compound; space group; case; theory; remark; specific surface energy [J/m²]
orthorhombic PbIBr (lead bromide iodide); Pnma; (301) surface plane; r2SCAN+rVV10; -; 0.24
Cs2RbYCl6; Fm-3m; (100) surface; r²SCAN; perhaps lowered by a distortion; 0.17